{"formula": "rhombohedral Yb₃Ag₂Al₇", "sg": "R-3m, No. 166", "xc": "r2SCAN", "bandwidth of hyperbolic dispersion [eV]": 0.00, "average imaginary part of the interband relative permittivity (800–2500 nm)": 47}